Simulation summary

Compound, Symmetry, System, Theory, Remark, Work function [eV]
V2CrMn, Fm-3m, "(110) face, 4.0 Å thick film", vdW-DF2, -, 4.8
IrB2, Pmmn, "(100) surface, 4.7 Å film", DFT-HSE06, doubtful, 5.9
MoSi2-type OsAl2, -, "(001) face, 4.1 Å thick film", DFT-r2SCAN, doubtful, 3.5
SrCaGa2, Amm2, "(010) surface, 8.5 Å film", HSE12, -, 2.7
HfTiNiSi2, I-4m2, "(100) face, 9.5 Å thick film", r2SCAN+rVV10, -, 4.2
SrMg2PtSi, I4mm, "(100) face, 11.0 Å thick film", DFT-r2SCAN, -, 3.7
Sc6SiSe3S2, C2/m, "(010) face, 16.8 Å thick film", r2SCAN+SOC, -, 2.8
Ba5Ca, P4/mmm, "(110) surface, 10.3 Å film", DFT-HSE06, -, 2.4
NaIrS2, P-3m1, "(11-20) surface, 3.6 Å film", DFT (LDA), -, 4.7
Nb5Cr4Al, P4/mmm, "(110) face, 8.8 Å thick film", DFT-r2SCAN, -, 4.6
Mg4Pt2GaSi, P-6m2, "(11-20) face, 8.6 Å thick film", DFT-PBEsol, -, 4.2
Zr8Au, I4/mmm, "(101) face, 11.6 Å thick film", mBEEF, -, 3.5
Ca2YAu3, Cmmm, "(010) face, 15.2 Å thick film", v2-sregTM, -, 3.1
ordered AgBr0.5Cl1.5, Pm, "2D form, thickness of 2 layers", r2SCAN+D3(BJ), doubtful, 7.0
Sc3Ga, -, "slab model of the (10-10) surface, thickness ≈ 11 Å, Fe substituted for the outermost Sc", DFT-PBEsol, -, 4.0
LaYPS, R3m, "(11-20) face, 4.0 Å thick film", DFT-PBEsol, -, 2.6
ordered Hf0.5Zr0.25Ti0.25N, R-3m, "(11-20) face, 6.3 Å thick film", DFT-PBEsol, -, 3.3
Hf3ZrC2N2, R3m, "(11-20) surface, 8.1 Å film", DFT-r2SCAN, -, 3.1
Ru2Pt2NiAl5, P4/mmm, "(110) face, 8.6 Å thick film", optPBE-vdW, -, 5.0
MoPt6Ni5, -, "slab model of the (001) surface, thickness ≈ 11 Å, indexed as {110} in the underlying tetragonal cell, Co substituted for the outermost Ni", DFT-PBEsol, -, 5.2
Mg2Pt, I4/mcm, "(101) face, 18.9 Å thick film", HSE12s, -, 3.8
CuNb2O6, -, "slab model of the (100) surface, roughly 11 angstroms thick, using the ordered phase's crystallographic axes, outermost oxygen atoms replaced by selenium", DFT-r2SCAN, -, 5.7
SrIr2Si2, I4/mmm, "(100) face, 12.3 Å thick film", BLYP, -, 3.3
CuI, -, "Va_{Cu}^0 in a sheet, 36-atom supercell", optPBE-vdW, doubtful, 5.1